Calculated properties

Within HSE06, orthorhombic Sc₆AlN₇ (space group Immm, orthorhombic) is found to have a lowest optical phonon frequency at Γ (imaginary shown as negative) of -70.76 cm^-1.

Within r2SCAN, monoclinic hafnia is found to have a lowest optical phonon frequency at Γ (imaginary shown as negative) of 113.0 cm^-1, an orientation-averaged phonon thermal conductivity at 300 K of 12.45 W/m·K and an isotropic average of the lattice thermal conductivity tensor at 300 K in the absence of isotopic disorder of 12.50 W/m·K. Measurements on it find a thermal conductivity of 1.14 W/(m K) (monoclinic).

HfTi3C2N2 (space group Pmmm) was studied in PBEsol, where its lowest optical phonon frequency at Γ (imaginary shown as negative) equals 172.8 cm^-1, its λe-ph equals 0.436 and its electronic MFP λe (T = 300 K) equals 6.930 nm.

Within PBEsol, tetragonal Rb₂Sc₂F₄Br₃Cl (space group I4mm, tetragonal) is found to have a lowest optical phonon frequency at Γ (imaginary shown as negative) of 51.26 cm^-1, a mean high-frequency relative permittivity of 2.986, a directionally averaged long-wavelength refractive index of 1.728 and a birefringence (ne − no) of 0.194.

Within PBEsol, orthorhombic MgPb₂Sn₂Te₅ (space group Imm2, orthorhombic) is found to have a lowest optical phonon frequency at Γ (imaginary shown as negative) of 32.19 cm^-1.

Within SevenNet-0 (machine-learned potential), orthorhombic scandium aluminate (space group Pmn2₁, orthorhombic) is found to have a lowest optical phonon frequency at Γ (imaginary shown as negative) of -43.74 cm^-1.

tetragonal Mn₂CdSi (space group P4/mmm, tetragonal) was studied in r2SCAN (remark: doubtful), where its lowest optical phonon frequency at Γ (imaginary shown as negative) equals 93.21 cm^-1.

orthorhombic Cu₃Zn₂Al (space group Cmmm, orthorhombic) was studied in PBEsol, where its lowest optical phonon frequency at Γ (imaginary shown as negative) equals 31.77 cm^-1.

monoclinic Pd₂Se₂IBr₃ (space group Pm, monoclinic) (cell parameters taken from Pd₂Te₂IBr₃) was studied in rVV10, where its lowest optical phonon frequency at Γ (imaginary shown as negative) equals -82.00 cm^-1.

Within PET-OMat-S (machine-learned potential), trigonal lithium thioindate (space group P3m1, trigonal) is found to have a lowest optical phonon frequency at Γ (imaginary shown as negative) of 100.6 cm^-1.

InGa2P3 (space group I-4m2) (at 2 GPa) was studied in PBEsol, where its lowest optical phonon frequency at Γ (imaginary shown as negative) equals 68.60 cm^-1, its orientation-averaged phonon thermal conductivity at 300 K equals 45.16 W/m·K, its lattice thermal conductivity κ⊥ (normal to c) at 300 K equals 51.15 W/m·K and its isotropic average of the lattice thermal conductivity tensor at 300 K in the absence of isotopic disorder equals 47.28 W/m·K.

trigonal Ga₄Bi₂AsSb (space group P3m1, trigonal) was studied in r2SCAN, where its lowest optical phonon frequency at Γ (imaginary shown as negative) equals 27.43 cm^-1.

Within PBEsol, trigonal HfZr₃Ti₂N₆ (space group P3̄m1, trigonal) is found to have a lowest optical phonon frequency at Γ (imaginary shown as negative) of 90.63 cm^-1, a basal-plane ρe-ph at 300 K of 17.55 μΩ·cm, a phonon-induced electrical resistivity in the c direction at 300 K of 16.31 μΩ·cm, a λe-ph of 0.695 and an electronic MFP λe (T = 300 K) of 4.835 nm.

W3Ge5As (space group C2) was studied in r2SCAN, where its lowest optical phonon frequency at Γ (imaginary shown as negative) equals 97.48 cm^-1.

monoclinic Zn₃AsCl₂I (space group Pm, monoclinic) (cell parameters taken from Zn₃PCl₂I) was studied in r2SCAN, where its lowest optical phonon frequency at Γ (imaginary shown as negative) equals 42.85 cm^-1, its mean high-frequency relative permittivity equals 4.758 and its directionally averaged long-wavelength refractive index equals 2.181.

orthorhombic Zr₃Sn (space group Cmcm, orthorhombic) (cell parameters taken from Ti₃Sn) was studied in HSE06, where its lowest optical phonon frequency at Γ (imaginary shown as negative) equals 107.8 cm^-1.